DFT results

MoF<sub>5</sub>/SiH<sub>4</sub> thermal ALD process for Mo on Mo(110), doses: 10 Pa for 2 s then 100 Pa for 10 s, with 5 s purges by a mean-field microkinetic model on r2SCAN+rVV10//rev-vdW-DF2 (worse than guessing on published processes) (remark: this model missed its lab check; some by-products' volatility is assumed; self-limited growth, with solid MoSi2 favoured) => net per-cycle Mo growth at 100 °C 6.9 atoms/nm²